Calculated properties

PBEsol on HSE06 geometries predicts that the Sr-Sn pair (Sr_Hf–Sn_Hf) in monoclinic hafnium dioxide (space group P21/c) (spin-1/2 center with charge -1 and roughly C1 symmetry) (remark: this charge is never the stable one) has a total spin population on the Hf atoms of -0.01 electrons, a total spin population on the O atoms of 1.00 electrons, a total spin population on the Sn atoms of 0.00 electrons and a total spin population on the Sr atoms of 0.01 electrons.
PBEsol on HSE06 geometries gives Zn on Hf's site in HfZrO4 (space group Pc) (polar orthorhombic phase, Hf and Zr in alternate (001) planes, charge -1, spin 1/2, about C1 symmetry) (remark: this charge is never the stable one) a total spin population on the Hf atoms of -0.01 electrons, a total spin population on the O atoms of 1.02 electrons, a total spin population on the Zn atoms of 0.01 electrons and a total spin population on the Zr atoms of -0.02 electrons.